Formula & Case & Functional & Remark & Thermochemical threshold energy at 0 K [eV] \\
\hline
the gas-phase dissociative electron attachment e⁻ + SnBr3 → SnBr2 + Br⁻ & - & PBE0-D3(BJ)//ωB97X-D3(BJ) & not checked against measurements & -1.72 \\
gas-phase DEA channel Bi(SH)2 + e⁻ → Bi(SH) + SH⁻ & - & ωB97M-V//ωB97X-D3(BJ) & not checked against measurements & -0.27 \\
dissociative electron attachment to gas-phase CH2ClI yielding I⁻ and CH2Cl & - & r2SCAN-D4//ωB97X-D3(BJ) & not checked against measurements & -1.07 \\
reaction Mo(NH2)4(g) + e⁻ → Mo(NH2)3(g) + NH2⁺(g) + 2e⁻ & - & r2SCAN-D4//ωB97X-D3(BJ) & not checked against measurements & 13.90 \\
the gas-phase dissociative ionization e⁻ + Zr(CF3)Cl3 → ZrCl3 + CF3⁺ + 2 e⁻ & - & B2GP-PLYP-D3(BJ)//ωB97X-D3(BJ) & not checked against measurements & 11.85 \\
reaction MgF(NH2)(g) + e⁻ → MgF(g) + NH2⁺(g) + 2e⁻ & - & r2SCAN-D4//ωB97X-D3(BJ) & not checked against measurements & 14.37 \\
the gas-phase ion-pair formation e⁻ + AsH2Et → AsHEt⁺ + H⁻ + e⁻ & - & PBE0-D3(BJ)//ωB97X-D3(BJ) & not checked against measurements & 10.32 \\
gas-phase dissociative ionization e⁻ + ScCp2 → ScCp + Cp⁺ + 2 e⁻ & - & PBE0-D3(BJ)//ωB97X-D3(BJ) & not checked against measurements & 12.65 \\
the gas-phase dissociative ionization e⁻ + IrCp(CO)(NH3) → Ir(CO)(NH3)⁺ + Cp + 2 e⁻ & - & r2SCAN-D4//ωB97X-D3(BJ) & not checked against measurements & 10.45 \\
the gas-phase dissociative ionization e⁻ + NbFCl4 → NbFCl3⁺ + Cl + 2 e⁻ & - & r2SCAN-D4//ωB97X-D3(BJ) & not checked against measurements & 11.00 \\
gas-phase ion-pair formation e⁻ + Me2C=CH2 → CH3CCH2⁺ + CH3⁻ + e⁻ & parent molecule: isobutene & CCSD(T)//ωB97X-D3(BJ) & not checked against measurements & 11.71 \\
the gas-phase dissociative ionization e⁻ + BH(NH2)2 → B(NH2)2⁺ + H + 2 e⁻ & - & B2GP-PLYP-D3(BJ)//ωB97X-D3(BJ) & not checked against measurements & 10.27 \\
dissociative electron attachment to gas-phase GeFI3 yielding F⁻ and GeI3 & - & ωB97M-V//ωB97X-D3(BJ) & not checked against measurements & 1.44 \\
gas-phase DEA channel HfCl3(NSi2H6) + e⁻ → HfCl3 + NSi2H6⁻ & - & r2SCAN-D4//ωB97X-D3(BJ) & not checked against measurements & 1.95 \\
gas-phase electron-impact dissociative ionization Al(PH3) + e⁻ → PH3⁺ + Al + 2e⁻ & - & B2GP-PLYP-D3(BJ)//ωB97X-D3(BJ) & not checked against measurements & 9.99 \\
gas-phase ion-pair formation e⁻ + Ru(CO)3(PMe3) → Ru(CO)2(PMe3)⁻ + CO⁺ + e⁻ & - & PBE0-D3(BJ)//ωB97X-D3(BJ) & not checked against measurements & 14.95 \\